V₃Al₂N (P4₁32), +2% biaxial strain in the (001) plane | revPBE | D(E) averaged from about 0.4 eV below to about 0.4 eV above EF: 0.630 states/eV per atom
TiWNbCo₉ (P4mm) | PBEsol | D(E) averaged from about 0.4 eV below to about 0.4 eV above EF: 1.089 states/eV per atom
hexagonal Mg₂Ni, at 10 GPa | r2SCAN | D(E) averaged from about 0.4 eV below to about 0.4 eV above EF: 0.425 states/eV per atom
μ-Nb₇Co₆, -1% biaxial strain in the (0001) plane | PBE | D(E) averaged from about 0.4 eV below to about 0.4 eV above EF: 1.063 states/eV per atom
LaThW₂B₈ (Amm2), -1.5% biaxial strain in the (001) plane | PBEsol | D(E) averaged from about 0.4 eV below to about 0.4 eV above EF: 0.224 states/eV per atom | strain energy per atom: 8.720 meV per atom | average in-plane stress (σxx + σyy)/2 (tensile > 0): -8.605 GPa
HfTi2W3N6 (P3m1), -2% biaxial strain in the (0001) plane | vdW-DF | D(E) averaged from about 0.4 eV below to about 0.4 eV above EF: 0.357 states/eV per atom
Si₅C₇ (Cm) | PBEsol | D(E) averaged from about 0.4 eV below to about 0.4 eV above EF: 0.096 states/eV per atom
InCuO (C2/c) | SCAN (remark: doubtful: the average over energy may be far from the value at the Fermi level itself, and can even change the other way) | D(E) averaged from about 0.4 eV below to about 0.4 eV above EF: 0.181 states/eV per atom
TiNbO₄ (Pmma) | SCAN (remark: doubtful: the average over energy may be far from the value at the Fermi level itself, and can even change the other way) | D(E) averaged from about 0.4 eV below to about 0.4 eV above EF: 0.595 states/eV per atom
ZnTe (Cmcm) | PBEsol | D(E) averaged from about 0.4 eV below to about 0.4 eV above EF: 0.288 states/eV per atom
Sb (P4/mmm) | WC | D(E) averaged from about 0.4 eV below to about 0.4 eV above EF: 0.510 states/eV per atom
RuCoCu₄Al₆ (P2/m), at 6 GPa | revPBE | D(E) averaged from about 0.4 eV below to about 0.4 eV above EF: 0.422 states/eV per atom